Calculated properties

CaMgSi3 (space group Pmn21) by DFT-PBEsol -> ΔE<sub>f</sub> -0.10 eV atom⁻¹
HgZn<sub>2</sub>Au<sub>6</sub>Pt<sub>3</sub> (space group Cmm2) by DFT (LDA) (remark: doubtful: it includes the strain energy of another functional's geometry) -> ΔE<sub>f</sub> -0.10 eV atom⁻¹
NiAl<sub>3</sub>Ba<sub>2</sub>Ge<sub>4</sub> (space group C222) by DFT (r2SCAN) (remark: doubtful: it relaxed to a cell whose proportions differ from the given one's by over 8%) -> ΔE<sub>f</sub> -0.45 eV atom⁻¹
HgCd<sub>2</sub>ZnS<sub>3</sub>Se (space group Pm) by r²SCAN+D4 -> ΔE<sub>f</sub> -0.70 eV atom⁻¹
RhTiAs (space group F-43m) by RPA@r²SCAN -> ΔE<sub>f</sub> -0.92 eV atom⁻¹
GaNi<sub>6</sub>Hf (space group P4/mmm) by DFT (r2SCAN) -> ΔE<sub>f</sub> -0.38 eV atom⁻¹
MgNaRbSe<sub>2</sub> (space group I-4m2) by TPSS (remark: doubtful: it includes the strain energy of another functional's geometry) -> ΔE<sub>f</sub> -1.21 eV atom⁻¹
Ti4C (space group I41/amd) by vdW-DF3-opt2 (remark: doubtful: it includes the strain energy of another functional's geometry) -> ΔE<sub>f</sub> -0.30 eV atom⁻¹
Na3YP2O8 (space group C2/m) by SevenNet-0+D3(BJ) (machine-learned potential) -> ΔE<sub>f</sub> -2.66 eV atom⁻¹
ZnSiPAs (space group I2<sub>1</sub>2<sub>1</sub>2<sub>1</sub>) by DFT (r2SCAN) -> ΔE<sub>f</sub> -0.33 eV atom⁻¹
Pt<sub>2</sub>LaMg<sub>2</sub> (space group I4/mmm) by DFT (r2SCAN) -> ΔE<sub>f</sub> -0.97 eV atom⁻¹
ordered Zn<sub>0.5</sub>Cd<sub>0.5</sub>P<sub>2</sub> (space group Pc) by SevenNet-0 (machine-learned potential) -> ΔE<sub>f</sub> -0.20 eV atom⁻¹